First-principles data

We ran r²SCAN on HSE06 geometries on the Sc–N complex (Sc_Ga–N_i) in GaN (gallium nitride) (charge +1, spin 1, about Cs symmetry, nucleus: N with 4 Ga at 1.90 to 1.96 Å, 2.82 Å from the atom with the most spin, mean of 2 alike) (remark: in a test radical the isotropic part was over 25% off the all-electron value) and found that its isotropic ¹⁴N hfcc is 4.11 MHz and its dipolar hyperfine coupling T of ¹⁴N (A∥ = A_iso + 2T) is 0.99 MHz.
We ran PBEsol on HSE06 geometries on Ca on Al's site next to interstitial H in wurtzite AlN (P63mc) (charge -1, spin 1/2, about Cs symmetry, nucleus: N with 4 Al at 1.90 to 1.94 Å, 2.29 Å from the atom with the most spin) (remark: this charge is never the stable one) and found that its isotropic ¹⁴N hfcc is 8.98 MHz, its dipolar hyperfine coupling T of ¹⁴N (A∥ = A_iso + 2T) is 3.10 MHz, its ¹⁴N quadrupole coupling constant e²qQ/h is 0.15 MHz and its N↑ − N↓ in the atom's Voronoi cell is 0.060 electrons.
When the Si–vacancy complex (Si_B–Vac_B) in h-boron nitride (at the measured lattice, charge -1, spin 1/2, about C1 symmetry, nucleus: N with 3 B at 1.43 to 1.47 Å, 2.43 Å from the atom with the most spin) is calculated with r²SCAN on HSE06 geometries (remark: in a test radical the isotropic part was over 25% off the all-electron value), the isotropic ¹⁴N hfcc is 11.3 MHz and the dipolar hyperfine coupling T of ¹⁴N (A∥ = A_iso + 2T) is 1.86 MHz.